When an unsupported (101) nanosheet comprising 12 cationic layers of orthorhombic Pca21-ZrO2 (polar axis c, with 1 × (F⁻ added on the positive face and O replaced by F on the negative face) per 37 Å² cell) is calculated with LDA on r2SCAN+rVV10 geometries (remark: not checked against measurements; rough, as the bare film leaves this phase), the energy change from the bare film (per pair of charges put on the faces, taking up HF and giving off H2O, negative if favorable) is -2.683 eV. When a free-standing (100) slab of antipolar orthorhombic (Pbca) HfO2 with 6 cation layers (indexed on a 10.0 × 5.2 × 5.0 Å cell, with 1 × (O replaced by NH) on each face per 26 Å² cell) is calculated with r2SCAN on r2SCAN+rVV10 geometries (remark: not checked against measurements; the bare film is only metastable), the energy change from the bare film (per O replaced by NH, taking up NH3 and giving off H2O, negative if favorable) is 1.125 eV.